Calculated properties

According to DFT-PBEsol, a (001) film of Nb2Cu (about 9 Å thick) has a unit cell dimension a of 3.241 Å, an average distance from each atom to its closest neighbor of 2.648 Å and a geometric thickness (center to center of the outermost atoms) of 6.954 Å.

At the DFT-PBEsol level, the Mg_Ru defect in RuAl2 [I4/mmm, No. 139] (substitution level 1/9) shows an energy of substitution of 2.70 eV.

At the DFT-HSE06 level, a (100) film of LaPdGaAl2 (about 9 Å thick ({100} on the underlying tetragonal axes)) shows a density of electronic states g(E) within roughly 0.2 eV on either side of the Fermi level of 0.529 states/eV per atom.

According to r2SCAN+SOC, the Rb_Cs defect in cesium octafluororhenate(VII) [P4/nmm, No. 129] (substitution level 1/4) has an energy of substitution of 0.16 eV.

According to DFT-r2SCAN, Ti3Ag3Au [Cmcm, No. 63] has a theoretical bandgap of 0.00 eV.

At the DFT-r2SCAN level, the V_Sb⁰ defect (site 1 of 3) in InAl5P3Sb3 [P3m1, No. 156] (cell size N_atoms = 48) shows a theoretical HOMO-LUMO gap of 0.000 eV.

According to PET-OMAD-S (machine-learned potential), W2SO5 [P4mm, No. 99] has a bulk modulus K of 50 GPa.

According to EAM (force field), ZrPt4Pd [Cmcm, No. 63] has a Voigt–Reuss–Hill shear modulus of 20.68 GPa, a Young's modulus E in the Hill approximation of 59.73 GPa, a Voigt-Reuss-Hill Poisson ratio ν_VRH of 0.444, a longitudinal sound speed in the polycrystalline material of 3.535 km s⁻¹, a vt (polycrystal) of 1.121 km s⁻¹ and an elastic-constant Debye temperature TD of 149.4 K.

At the DFT-r2SCAN level, La2AlGaO6 [P2_1/c, No. 14] shows a mean electronic dielectric constant ε∞ of 4.483 and a zero-frequency electronic refractive index (directional average) of 2.117.

According to DFT-r2SCAN, the (11-20) surface of NiAgCu2 [R3m] (6.6 Å film) has a WF of 4.31 eV.

According to DFT-HSE06, a neutral Nb vacancy (site 3 of 3) in Nb3CN2 [P-6m2] (48-atom cell, from the pure elements) (remark: doubtful: it includes the strain energy of another functional's geometry) has a formation energy of 4.51 eV.

According to PBEsol+DMFT, Ca6NiSb2 [P-62m] has a largest persistent d-electron local moment in the paramagnet of 0.024 Bohr magnetons, a maximum equal-time d-shell moment of 0.888 Bohr magnetons and a mass enhancement factor of 1.026.

According to r2SCAN-L, Sc6Se5S [C2/m, No. 12] has a theoretical bandgap of 0.00 eV.

According to DFT-HSE06, the C_i⁰ defect in Pt6ZnSb [P4/mmm, No. 123] (cell size N_atoms = 32) has a density of electronic states g(E) within roughly 0.4 eV on either side of the Fermi level of 0.282 states/eV per atom.

At the TASK level, the Sb_Sn defect in CdZnSnSe4 [I-4, No. 82] (substitution level 1/5) shows a net magnetic moment of the simulation cell (spin only) of 0.984 Bohr magnetons and a largest on-site spin moment of 0.142 Bohr magnetons.

At the DD-r2SCANH level, Pb2Bi2S3Po2 [P-3m1, No. 164] shows a theoretical max. energy gap near EF of 0.648 eV and a theoretical HOMO-LUMO gap of 0.648 eV.